Computed values

crystal, symmetry, functional, average volume per atom [Å^3/atom]
SnRuNb6, Pm-3, HSEsol, 17
Ca2SrSi, P4/mmm, OFR2, 34
CsCl-type CoTi, -, r2SCAN+rVV10, 13
InTiHf, P4/nmm, HSE06 hybrid DFT, 21